{"formula": "Ir4Ta3ZrSi4", "sg": "Pm", "xc": "DFT (PBEsol)", "near-Fermi-level density of states (DOS, window half-width ≈ 0.4 eV) [states/eV per atom]": 0.412}
{"formula": "ZrTi3V2C6", "sg": "C2/m", "case": "Pb substituting for V, 1 in 6", "xc": "HISS", "remark": "doubtful: the cell isn't fully relaxed", "near-Fermi-level density of states (DOS, window half-width ≈ 0.4 eV) [states/eV per atom]": 0.191}
{"formula": "TiSi2", "sg": "P3212", "case": "magnesium substituting for titanium, 1 in 9", "xc": "HSE06 hybrid DFT", "near-Fermi-level density of states (DOS, window half-width ≈ 0.4 eV) [states/eV per atom]": 0.306}
{"formula": "Mo3Zr3N4", "sg": "R32", "case": "neutral nitrogen-site vacancy (site 2 of 2), 40-atom cell", "xc": "optB88-vdW", "near-Fermi-level density of states (DOS, window half-width ≈ 0.4 eV) [states/eV per atom]": 0.520}
{"formula": "AlIr2Ti", "sg": "I4/mmm", "case": "ruthenium substituting for iridium, 1 in 16", "xc": "r2SCAN meta-GGA", "near-Fermi-level density of states (DOS, window half-width ≈ 0.4 eV) [states/eV per atom]": 0.245}
{"formula": "Ni3CoGeSi3", "sg": "R3", "case": "aluminum substituting for germanium, 1 in 4", "xc": "r2SCAN meta-GGA", "near-Fermi-level density of states (DOS, window half-width ≈ 0.4 eV) [states/eV per atom]": 0.309}
{"formula": "orthorhombic CuSrO2", "case": "germanium substituting for copper, 1 in 8", "xc": "HSE06 hybrid DFT", "near-Fermi-level density of states (DOS, window half-width ≈ 0.4 eV) [states/eV per atom]": 0.127}
{"formula": "Ga2CuTi6", "sg": "P-62m", "case": "neutral titanium-site vacancy (13-fold site), 27-atom cell", "xc": "DFT (PBEsol)", "near-Fermi-level density of states (DOS, window half-width ≈ 0.4 eV) [states/eV per atom]": 1.125}